Calculated properties

TaW3CN3 [Pmm2] / HSE06 hybrid DFT / density of states N(E) averaged over approximately E_F ± 0.2 eV: 0.317 states/eV per atom
Sr2Ag3In [Cm], at 1 GPa / HSE06 hybrid DFT / density of states N(E) averaged over approximately E_F ± 0.2 eV: 0.480 states/eV per atom
rhombohedral RhZr3Hf2 [R-3m, #166], in the Hf2Ti3Rh lattice / DFT-LDA / density of states N(E) averaged over approximately E_F ± 0.2 eV: 0.946 states/eV per atom
MgCu2B2 [I4/mmm] / DFT (PBEsol) / density of states N(E) averaged over approximately E_F ± 0.2 eV: 0.359 states/eV per atom / polycrystalline shear modulus in the Voigt-Reuss-Hill approximation: 65.34 GPa / VRH Young's modulus: 171.9 GPa / elastic stiffness coefficient c11: 208.5 GPa / elastic stiffness coefficient c12: 120.2 GPa / elastic stiffness coefficient c13: 122.1 GPa
tetragonal Al3ZnY4 [P4/mmm, #123] / mBEEF / density of states N(E) averaged over approximately E_F ± 0.2 eV: 0.417 states/eV per atom
HgS [Fm-3m], on the lattice of PbS / LAK / density of states N(E) averaged over approximately E_F ± 0.2 eV: 0.664 states/eV per atom / average Fermi velocity: 3.382 10⁵ m/s
Ti4SeS [P-6m2], on the lattice of Hf4SeS / revTPSS (remark: doubtful: the average over energy may be far from the value at the Fermi level itself, and can even change the other way) / density of states N(E) averaged over approximately E_F ± 0.2 eV: 0.877 states/eV per atom
tetragonal In2ZnLa3 [P4/mmm, #123] / DFT-LDA / density of states N(E) averaged over approximately E_F ± 0.2 eV: 0.850 states/eV per atom